First-principles data

the Hf2CoAl3 (11-22) surface [P63/mmc] was studied in r2SCAN, where its WF equals 4.15 eV.

Within r2SCAN, the RhPt2 (013) surface [Immm] is found to have a WF of 5.40 eV.

Within LDA, the Hf5NiSn3 (11-20) surface [P63/mcm] (non-spin-polarized) is found to have a WF of 4.42 eV.

Within r2SCAN, the (013) surface of Ca3Cu4Sn4 [Immm] is found to have a WF of 3.11 eV.

the Nb4Ru (310) surface [C2/m] was studied in r2SCAN, where its WF equals 4.02 eV.

The (112) surface of Cu5Au6 [Immm] was studied in LDA, where its WF equals 5.20 eV.

The (0001) surface of Hf4C3 [R-3m] was studied in r2SCAN, where its WF equals 4.82 eV.

Within r2SCAN, the ThCr2Si2-type YIr2Si2 (105) surface is found to have a WF of 4.02 eV.

the V6Fe7 (01-12) surface [R-3m] was studied in r2SCAN, where its WF equals 4.16 eV.

Within r2SCAN, the (111) surface of NbPd6Al [P4/mmm] is found to have a WF of 4.65 eV.

Within r2SCAN, the Ta2Nb3B6 (111) surface [Cmmm] is found to have a WF of 4.24 eV.

The (113) surface of MgHf2Ni9 [P4/mmm] was studied in r2SCAN, where its WF equals 4.50 eV.